Simulation summary

With r2SCAN, we obtain for TiCu₂Zn₂ in Immm a quadrupole coupling size (Cu) of 4.83 MHz, a highest NQR line (Cu) of 2.44 MHz, a field gradient Vzz (Zn) of 4.65 ×10²¹ V/m², a field gradient's asymmetry (Zn) of 0.60, a quadrupole coupling size (Zn) of 13.7 MHz and a highest NQR line (Zn) of 3.87 MHz.

Calculations on YCu₂AlGe in I4mm with r2SCAN yield a quadrupole coupling size (Ge) of 18.2 MHz and a highest NQR line (Ge) of 3.03 MHz.